{"compound": "CsTl2ZnBr5", "space_group": "I4/mcm", "method": "r2SCAN+rVV10", "enthalpy of formation [eV atom⁻¹]": -1.27}
{"compound": "La2Ga3Al3", "space_group": "P-6m2", "method": "r2SCAN", "enthalpy of formation [eV atom⁻¹]": -0.58}
{"compound": "ZrGeCl6", "space_group": "C2/m", "method": "r2SCAN+rVV10", "enthalpy of formation [eV atom⁻¹]": -1.68}
{"compound": "Y4GeBi2", "space_group": "I-42d", "method": "r2SCAN+rVV10", "enthalpy of formation [eV atom⁻¹]": -0.98}
{"compound": "Pr7Ni3", "space_group": "P6_3mc", "method": "r2SCAN", "enthalpy of formation [eV atom⁻¹]": -0.15}
{"compound": "Y3RuRh2", "space_group": "Cmmm", "method": "r2SCAN", "enthalpy of formation [eV atom⁻¹]": -0.71}
{"compound": "RbCrTeO6", "space_group": "P312", "method": "r2SCAN", "enthalpy of formation [eV atom⁻¹]": -1.55}
{"compound": "CuRhIrS4", "space_group": "Imma", "method": "r2SCAN", "enthalpy of formation [eV atom⁻¹]": -0.54}
{"compound": "Fe2HBr8", "space_group": "C2/m", "method": "r2SCAN+U+rVV10", "enthalpy of formation [eV atom⁻¹]": -0.41}
{"compound": "Sc5ZrPt6", "space_group": "Immm", "method": "r2SCAN", "enthalpy of formation [eV atom⁻¹]": -1.25}
{"compound": "C11H8AgN3O3S", "space_group": "P-1", "method": "r2SCAN+rVV10", "enthalpy of formation [eV atom⁻¹]": -0.11}
{"compound": "CuN4H12I4", "space_group": "C2/m", "method": "r2SCAN+U+rVV10", "enthalpy of formation [eV atom⁻¹]": -0.40}
{"compound": "YAgAs2", "space_group": "I4/mmm", "method": "r2SCAN", "enthalpy of formation [eV atom⁻¹]": -0.84}
{"compound": "La3AuSn3", "space_group": "C2/m", "method": "r2SCAN", "enthalpy of formation [eV atom⁻¹]": -0.91}
{"compound": "YCu2Si", "space_group": "Cmcm", "method": "r2SCAN", "enthalpy of formation [eV atom⁻¹]": -0.46}
{"compound": "Ti2Au2C", "space_group": "R-3m", "method": "r2SCAN", "enthalpy of formation [eV atom⁻¹]": -0.62}